Calculated properties

Calculations on InNbO4 (space group No. 30) with r2SCAN yield a ΔHf of -2.49 eV atom⁻¹.
With r2SCAN, we obtain for Ca2In2O5 (space group No. 62) a ΔHf of -2.41 eV atom⁻¹.
With r2SCAN, we obtain for Cs2Cu3IrF12 (space group R-3m) a ΔHf of -2.14 eV atom⁻¹.
Calculations on AgPdTeO6 (space group P-31c) with r2SCAN yield a ΔHf of -0.64 eV atom⁻¹.
With r2SCAN+U, we obtain for NiCoMnF6 (space group No. 102) a ΔHf of -2.54 eV atom⁻¹.
Calculations on Ba2HfZrO6 (space group No. 225) with r2SCAN yield a ΔHf of -3.62 eV atom⁻¹.
Calculations on AgMgF3 (space group No. 167) with r2SCAN yield a ΔHf of -2.77 eV atom⁻¹.
With r2SCAN, we obtain for CdCr2Se4 spinel a ΔHf of -0.84 eV atom⁻¹.